DFT results

[PBEsol+DMFT] Cu3RhTi4 (space group P4mm, No. 99): largest local d moment surviving at long times in the paramagnet = 0.142 μ_B, largest equal-time local magnetic moment of any d shell = 1.669 μ_B, quasiparticle mass enhancement = 1.144
[PBEsol+DMFT] NiCoAu10 (space group I4/mmm, No. 139) (remark: not the ground state): largest local d moment surviving at long times in the paramagnet = 1.793 μ_B, largest equal-time local magnetic moment of any d shell = 1.927 μ_B
[PBEsol+DMFT] RhPt (space group Pmmn, No. 59): largest local d moment surviving at long times in the paramagnet = 0.206 μ_B, largest equal-time local magnetic moment of any d shell = 1.314 μ_B, quasiparticle mass enhancement = 1.167
[PBEsol+DMFT] ordered WVS0.5Se3.5 (space group P3m1, No. 156): largest local d moment surviving at long times in the paramagnet = 0.590 μ_B, largest equal-time local magnetic moment of any d shell = 1.868 μ_B, quasiparticle mass enhancement = 1.554
[PBEsol+DMFT] Ni2LaSi (space group R-3m, No. 166): largest local d moment surviving at long times in the paramagnet = 0.052 μ_B, largest equal-time local magnetic moment of any d shell = 0.989 μ_B, quasiparticle mass enhancement = 1.170
[PBEsol+DMFT] SnAlMn (space group Pnma, No. 62), -0.8% equibiaxial strain in (001): largest local d moment surviving at long times in the paramagnet = 0.397 μ_B, largest equal-time local magnetic moment of any d shell = 1.921 μ_B
[PBEsol+DMFT] Mg2Ni3As (space group R-3m): largest local d moment surviving at long times in the paramagnet = 0.052 μ_B, largest equal-time local magnetic moment of any d shell = 0.936 μ_B, quasiparticle mass enhancement = 1.229
[PBEsol+DMFT] L12 Fe3Ge, +0.8% equibiaxial strain in (001): largest local d moment surviving at long times in the paramagnet = 1.873 μ_B, largest equal-time local magnetic moment of any d shell = 2.365 μ_B